Computed values

DD-PBE0 on HSE06 geometries predicts that Co on the Hf site (CoHf) in hafnium zirconium oxide HfZrO₄ (Pc) (polar o-phase, layer-ordered Hf/Zr (alternating (001) planes), q = +1, S = 1 state, quasi-C1 symmetry) (remark: a lower, rearranged state exists; the ground state is unsure) has a total spin population on the Co atoms of 1.07 electrons, a total spin population on the Hf atoms of -0.01 electrons, a total spin population on the O atoms of 0.93 electrons and a total spin population on the Zr atoms of 0.00 electrons.

PBEsol on HSE06 geometries predicts that Co on the La site (CoLa) in hexagonal La₂O₃ (charge state -2, total spin 1, approximate point group C1) has a total spin population on the Co atoms of 1.89 electrons, a total spin population on the La atoms of -0.04 electrons and a total spin population on the O atoms of 0.15 electrons.